DFT results

crystal & symmetry & system & functional & remark & result \\
\hline
Al$_3$NPAs & Imm2, no. 44 & -3% (001) biaxial strain, out-of-plane dimension fixed & PET-OMat-S (machine-learned potential) & - & E$_{strain}$ 24.11 meV/atom; average in-plane normal stress (+ tensile, − compressive) -7.698 GPa \\
Al3P2As & Imm2 & +1.6% biaxial strain in the (001) plane, other dimensions held & GFN1-xTB (tight binding) & - & E$_{strain}$ 5.045 meV/atom; average in-plane normal stress (+ tensile, − compressive) 2.256 GPa \\
yavapaiite-type SrGeP$_2$O$_8$ & C2/m, no. 12 & -0.5% uniaxial strain parallel to [010] & r2SCAN meta-GGA & - & E$_{strain}$ 0.227 meV/atom; uniaxial stress σ (positive in tension) -1.193 GPa \\
In$_3$AlP$_3$As & Amm2, no. 38 & +2.4% (010) biaxial strain, out-of-plane dimension fixed & CHGNet 0.3.0 (machine-learned potential) & - & E$_{strain}$ 8.090 meV/atom; average in-plane normal stress (+ tensile, − compressive) 2.055 GPa \\
Si$_5$C$_3$ & R3m, no. 160 & +1% uniaxial strain parallel to [0001] & non-SCC DFTB (tight binding) & doubtful: it relaxed to a cell whose proportions differ from the given one's by over 8% & E$_{strain}$ 1.613 meV/atom; uniaxial stress σ (positive in tension) 3.451 GPa \\
Al4P3Sb & Amm2 & +2% uniaxial strain along [100] & DFT (PBEsol) & - & E$_{strain}$ 2.917 meV/atom; uniaxial stress σ (positive in tension) 2.080 GPa \\
ordered Ba$_{0.5}$Ca$_{0.5}$As & P$\bar{6}$m2, no. 187 & +1% uniaxial strain parallel to [1$\bar{1}$00] & r2SCAN meta-GGA & - & E$_{strain}$ 0.594 meV/atom; uniaxial stress σ (positive in tension) 0.607 GPa \\
YAlO$_3$ & R$\bar{3}$c, no. 167 & (0001) in-plane biaxial strain of -1.2% & r2SCAN meta-GGA & - & E$_{strain}$ 5.120 meV/atom; average in-plane normal stress (+ tensile, − compressive) -6.515 GPa \\
MgAs$_2$ & I4$_1$22, no. 98 & +1.8% [110]/[001] shear strain & rSCAN & - & E$_{strain}$ 0.655 meV/atom; shearing stress (τ) 0.483 GPa \\
Ca$_3$PBr$_3$ & Pm$\bar{3}$m, no. 221 & under uniaxial strain of -1.5% in the [001] direction, other dimensions fixed & PET-OMat-S (machine-learned potential) & - & E$_{strain}$ 1.859 meV/atom; uniaxial stress σ (positive in tension) -1.396 GPa \\
In$_7$PAs$_6$ & R3m, no. 160 & -1% uniaxial strain parallel to [11$\bar{2}$0] & SevenNet-0+D3(BJ) (machine-learned potential) & - & E$_{strain}$ 0.503 meV/atom; uniaxial stress σ (positive in tension) -0.587 GPa \\
SrThCl$_6$ & R$\bar{3}$, no. 148 & +0.75% [11$\bar{2}$0]/[0001] shear strain & r2SCAN+D4 & - & E$_{strain}$ 0.064 meV/atom; shearing stress (τ) 0.086 GPa \\
hcp Ru & P63/mmc & +3% uniaxial strain along [0001], other dimensions held & r2SCAN meta-GGA & doubtful & E$_{strain}$ 23.86 meV/atom \\
WO3 & Pbcm & -1.5% uniaxial strain along [100] & PET-OMat-S (machine-learned potential) & doubtful & E$_{strain}$ 6.047 meV/atom; uniaxial stress σ (positive in tension) -8.570 GPa \\
YScIn$_2$N$_4$ & I$\bar{4}$m2, no. 119 & (001) in-plane biaxial strain of +3% & SevenNet-l3i5 (machine-learned potential) & - & E$_{strain}$ 17.27 meV/atom; average in-plane normal stress (+ tensile, − compressive) 6.683 GPa \\
Sc4PAsBi2 & P2/m & +1.8% shear strain between [010] and [001] & SevenNet-0 (machine-learned potential) & - & E$_{strain}$ 0.489 meV/atom; shearing stress (τ) 0.363 GPa \\